First-principles data

Hf2Se3Te (C2/m), neutral Se vacancy (site 1 of 3), 24-atom cell | r²SCAN | density of states within about 0.4 eV of the Fermi level 0.319 states/eV per atom
A15 Mo3Si (Pm-3n), Ti substituting for Si, 1 in 8 | TM (remark: doubtful: it includes the strain energy of another functional's geometry) | substitution energy 1.55 eV
(001)-oriented Au2 Cu1 surface (#139), 16.5 Å film | AM05 | density of states within about 0.2 eV of the Fermi level 0.265 states/eV per atom
Hg2 S1 Te2 Zn1 (#156) | vdW-DF-C09 | calculated gap between filled and empty levels 0.000 eV
Mn3 Se4 Te2 (#156), neutral Te antisite on the Se site (TeSe) (site 1 of 4), 36-atom cell, from the pure elements | rVV10 | defect formation energy 0.40 eV
As1 Au1 Sn1 (#1), neutral As antisite on the Au site (AsAu), 36-atom cell, from the pure elements | GGA-PBEsol | defect formation energy 0.97 eV
S4 Sc5 Si1 (#87) | r2SCAN+rVV10 | density of states within about 0.4 eV of the Fermi level 0.414 states/eV per atom
MgVO3 (Cmcm) | TM | net moment 0.20 μB per atom